crystal, symmetry, case, functional, remark, result
Cd2HgTe3, P-4m2, "neutral Cd vacancy (site 2 of 3), 24-atom cell", DFT (PBEsol), doubtful, total spin magnetic moment of the cell 0.285 μ_B; max. atomic spin moment ms 0.038 μ_B
Hf2TiS5Se, -, "point defect Sb_Hf (next to 6 S) in a sheet, 25% Sb doping", DFT (PBEsol), doubtful, total spin magnetic moment of the cell 0.297 μ_B; max. atomic spin moment ms 0.044 μ_B
tantalum tungsten molybdenum sulfide Ta2WMo2S10, -, two-dimensional structure, r2SCAN+D3(BJ), -, E_vac − EF 6.0 eV
SnGe3O4, P1, -, SevenNet-0 (machine-learned potential), doubtful: it includes the strain energy of another functional's geometry, enthalpy of formation -1.3 eV atom⁻¹
Ir5Pd intermetallic, P-3m1, "(10-10) face, 4.7 Å thick film", DFT (r2SCAN), -, theoretical band gap Eg 0.0 eV
Zr6Al2P, P-62m, -, DFT (r2SCAN), -, bulk modulus 119 GPa
Nb4Mn5Al intermetallic, P4/mmm, "(110) face, 8.6 Å thick film", DFT (r2SCAN), doubtful, E_vac − EF 4.4 eV
Sr2SbBr, I41/amd, "(100) face, 9.7 Å thick film", HISS+SOC, -, theoretical band gap Eg 1.8 eV
lanthanum palladium silicide La2Pd5Si2, P4/mmm, "point defect V_La[0] (12-fold site), relative to the pure elements, supercell of 36 atoms", hybrid DFT (HSE06), doubtful: it includes the strain energy of another functional's geometry, energy of formation 4.3 eV
titanium chromium carbide Ti2Cr2C3, C2/m, "(001) face, 4.8 Å thick film", DFT-LDA, doubtful: it includes the strain energy of another functional's geometry, surface energy 2.8 J/m²
scandium hafnium tantalum oxide ScHfTaO6, P42nm, "point defect V_Sc[0], relative to the pure elements, supercell of 36 atoms", DFT (r2SCAN), -, energy of formation 15.1 eV
titanium vanadium germanide TiVGe, P4/nmm, "(001) face, 21.0 Å thick film", BLYP, -, magnetization M 0.1 Bohr magnetons per atom
RhNi3 intermetallic, Pm-3m, "(111) face, 4.1 Å thick film", hybrid DFT (HSE06), -, theoretical band gap Eg 0.0 eV
MgCu2Zn3O6, P31m, -, SevenNet-0 (machine-learned potential), -, enthalpy of formation -1.3 eV atom⁻¹
Pt3B, P6322, "Se substituting for B, 1 in 6", HSE12, -, DOS near EF (about ±0.4 eV) 0.295 states/eV per atom
Pt3Al intermetallic, Pm-3m, "(311) face, 3.5 Å thick film", DFT (PBEsol), "doubtful: the cells may differ in a second way, such as a distortion that only some of them made, so their differences needn't come from the stated change", E_vac − EF 5.2 eV